DFT results

[r2SCAN+rVV10] Cr2W3Ta3 in Immm: N(E) within ~0.2 eV of E_F = 0.535 states/eV per atom
[DFT (PBEsol)] SnZn2GeAsSb3 in P1: N(E) within ~0.2 eV of E_F = 0.031 states/eV per atom
[DFT (r2SCAN)] Fe2CoAl2Ga2 in Fmmm: N(E) within ~0.2 eV of E_F = 0.369 states/eV per atom
[hybrid DFT (HSE06)] LaCu3Sb2 in P-3m1: N(E) within ~0.2 eV of E_F = 0.072 states/eV per atom
[DFT (PBEsol)] Sn4AgPd3Ca2 in P-4m2 (remark: doubtful: the k-mesh, or the interpolation on it, may be too coarse): N(E) within ~0.2 eV of E_F = 0.439 states/eV per atom
[DFT (PBEsol)] TiIr4Al3 in P4/mmm: N(E) within ~0.2 eV of E_F = 0.203 states/eV per atom
[DFT (PBEsol)] CoNbHfSi2 in C2/m, +3% (010) biaxial strain, out-of-plane dimension fixed: N(E) within ~0.2 eV of E_F = 0.641 states/eV per atom, energy relative to the unstrained structure = 34.19 meV per atom, avg. in-plane stress (+ = tension) = 11.64 GPa
[HISS] Hf2LiCl6 in P-31m: N(E) within ~0.2 eV of E_F = 0.538 states/eV per atom
[DFT (PBEsol)] TiSn3Se8, sheet, +0.75% uniaxial strain in its plane, at right angles to a shortest lattice vector: N(E) within ~0.2 eV of E_F = 0.172 states/eV per atom, energy relative to the unstrained structure = 0.387 meV per atom, in-plane uniaxial stress (+ tensile, − compressive) = 0.387 N/m
[DFT (PBEsol)] Ta5WMn4 in P4/mmm, at 3 GPa: N(E) within ~0.2 eV of E_F = 0.509 states/eV per atom
[DFT (PBEsol)] Ga3ZnCo4 in R-3m: N(E) within ~0.2 eV of E_F = 0.337 states/eV per atom
[DFT (PBEsol)] InAuCuPd in Pmmm, 4.5 GPa: N(E) within ~0.2 eV of E_F = 0.347 states/eV per atom, average band velocity magnitude at E_F = 7.864 10⁵ m/s
[PBEsol+SOC] NiPt2Fe in Pmmm: N(E) within ~0.2 eV of E_F = 1.163 states/eV per atom, largest on-site spin moment = 2.900 μB, maximum absolute m_orb over all atomic sites = 0.069 μB
[vdW-DF2] In3B2As2Sb3 in Cm: N(E) within ~0.2 eV of E_F = 0.088 states/eV per atom
[DFT (PBEsol)] FeCoV in P4/nmm: N(E) within ~0.2 eV of E_F = 1.019 states/eV per atom, spin polarization P close to the Fermi level = -35.21 %, largest on-site spin moment = 1.974 μB, MAE per atom (> 0 for easy axis) = -0.006 meV per atom, magnetocrystalline anisotropy energy per unit volume (positive values favor an easy axis) = -0.086 MJ/m³, orbital magnetic moment of the most magnetic element = 0.032 μB
[optB88-vdW] SnNbS4 in P2/m: N(E) within ~0.2 eV of E_F = 0.453 states/eV per atom
[DFT (PBEsol)] FeKO3 in Pm-3m, at the lattice parameters of KOsO3: N(E) within ~0.2 eV of E_F = 0.370 states/eV per atom, spin polarization P close to the Fermi level = -51.75 %, shear modulus (VRH average) = 76.41 GPa, VRH Young's modulus = 184.2 GPa, stiffness matrix element C11 = 204.0 GPa, stiffness matrix element C44 = 77.38 GPa
[DFT-LDA] GaSc4SeS2 in P2/m: N(E) within ~0.2 eV of E_F = 0.434 states/eV per atom
[optPBE-vdW] AlNiRu2 in Fm-3m, -0.5% equibiaxial strain in (001): N(E) within ~0.2 eV of E_F = 1.189 states/eV per atom, average band velocity magnitude at E_F = 2.629 10⁵ m/s, energy relative to the unstrained structure = 0.433 meV per atom, avg. in-plane stress (+ = tension) = -0.986 GPa
[DFT (r2SCAN)] Ni2RuCo7 in P3m1: N(E) within ~0.2 eV of E_F = 0.843 states/eV per atom, spin polarization P close to the Fermi level = -51.35 %, largest on-site spin moment = 1.964 μB
[rMS-RPBEl] HfMnCoRh in F-43m: N(E) within ~0.2 eV of E_F = 0.384 states/eV per atom, average band velocity magnitude at E_F = 4.152 10⁵ m/s, spin polarization P close to the Fermi level = 61.31 %, largest on-site spin moment = 3.815 μB
[DFT-LDA] sodium zinc antimonide in P4/nmm, +3% equibiaxial strain in (001): N(E) within ~0.2 eV of E_F = 0.183 states/eV per atom, energy relative to the unstrained structure = 9.565 meV per atom, avg. in-plane stress (+ = tension) = 1.883 GPa
[hybrid DFT (HSE06)] NiSc5Mg4 in P4/mmm, +2% strain along the [001] axis, no transverse cell relaxation: N(E) within ~0.2 eV of E_F = 0.587 states/eV per atom, energy relative to the unstrained structure = 1.968 meV per atom, σ (uniaxial, tension positive) = 1.376 GPa
[SG4] TiSn2S4Se2 in C2/m: N(E) within ~0.2 eV of E_F = 0.190 states/eV per atom